Computed values

4H-SiC, Hᵢ–Ge_Si center, Si(k) site, total magnetization 1 μ_B (q = 0) and 0 μ_B (q = -1) / r2SCAN + one-dimensional multiphonon theory with HSE06 coupling (remark: one charge is never the lowest (negative U); the pair isn't bound at some charges; from an extrapolated curve; other routes probably dominate; such values missed their lab check badly, and real capture can be far faster) / hole capture cross-section σp at 300 K via direct multiphonon emission, defect charge q = -1 before capture: 1e-16 cm²
T-phase (P42/nmc) Hf₀.₅Zr₀.₅O₂ (101) film with 6 layers of metal ions and vacuum on both sides, indexed on a 3.6 × 3.6 × 5.2 Å cell, Hf and Zr in alternate planes, 1×2 cell, bare, doped with 2 Y for Hf and 1 O vacancy per 90 Å² cell, dopants in the second cation layer at the face with the lower vacuum level before doping / PBEsol on r2SCAN+rVV10 geometries (remark: the same calculation in r2SCAN+rVV10 missed its lab check) / E_seg (vs. film center, negative = favorable): -0.479 eV per Y
monoclinic HfO₂, Y_Hf–W_Hf center, charge 0, spin 1/2, about C1 symmetry, nucleus: Y with 7 O at 2.16 to 2.35 Å, part of the defect, 3.31 Å from the atom with the most spin / DD-PBE0 on HSE06 geometries / integrated spin magnetization in the atom's Voronoi volume: 0.001 electrons
(101) face of α-cristobalite (SiO₂) bearing 4.9 single silanols (≡Si–OH) per square nanometre, reaction O-SiH3* + OH → O-SiH2* + H2O (hydrogen abstraction by a radical; following O-H* + SiH3(NiPr2) → O-SiH3* + HNiPr2; the grafted Si is bonded to one O of the surface), in-plane supercell area of 1.63 nm² / RPBE//r2SCAN+rVV10 (remark: not checked against measurements) / E_rxn (non-interacting reactants to non-interacting products): -1.34 eV / energy of reaction with all products still adsorbed, relative to the isolated reactants: -1.62 eV / ΔE for desorption of the volatile product: 0.27 eV
intermediate in the aqueous cleavage of the Si-Si bond of SiH2-SiH2 in the ring SiH2(SiH2)4 (a cluster model of amorphous silicon) by water, 3 further explicit waters, in pure water, direct path with no adduct; at this point: with the bond broken and a new group on the center / B3LYP-D4/C-PCM / Si-Si bond distance (bond to the leaving group): 4.179 Å / interatomic distance between Si and O in the new bond: 1.676 Å / new bond–leaving group bond angle: 44 °
Ge diffusion along the coincidence interface of Cu(111) with Ti-terminated TiN(111), matched at 4:3 surface cells, rotated by 30°, TiN strained by -2.4% and -2.4% / DFT (PBEsol) (remark: the same calculation in r2SCAN missed its lab check; an idealized interface) / activation enthalpy of diffusion in the [1̄01] direction, including any defect formation enthalpy: 1.53 eV / activation enthalpy of diffusion in the [12̄1] direction, including any defect formation enthalpy: 1.53 eV
single selenium atom on a pristine suspended single-layer 1H-MoS₂ membrane / transition-state theory on rev-vdW-DF2 on r2SCAN+rVV10 geometries (remark: not checked against measurements; bonds of the sheet break open; the guest pulls one of the sheet's atoms from its place; the atom probably desorbs more easily than it passes; rough, by a factor of ten or more; no tunnelling) / log10 k (k in s⁻¹) for crossing the sheet's penetration barrier at 25 °C, starting from the landing site: -100.4 / log10 k (k in s⁻¹) for crossing the sheet's penetration barrier at 400 °C, starting from the landing site: -38.1
underdense amorphous InGaZnO₄ of density 4.75 g/cm³, O atom (bonded to 2 In and 1 Ga; 3.06 Å from the defect) at an O vacancy holding one H (charge +1; as H on metal; the missing O was bonded to 2 In and 1 Ga; nearest metals Ga at 1.7 Å, In at 2.2 Å, In at 2.3 Å, Ga at 3.0 Å and Zn at 3.1 Å) / DFT (r2SCAN) (remark: such values missed their lab check; a learned potential made the glass) / C_Q(¹⁷O): 5.39 MHz / EFG tensor asymmetry: 0.47